Computed values

Formula; Symmetry; Functional; Remark; Mixing enthalpy with respect to Pnma ZrMoGe and Pnma TiMoGe [meV/atom]
Mo₂TiZrGe₂; Pmn2₁; rVV10; doubtful: it includes the strain energy of another functional's geometry; 11.60
Mo₄Ti₃ZrGe₄; Pm; mBEEF; doubtful: it includes the strain energy of another functional's geometry; 10.08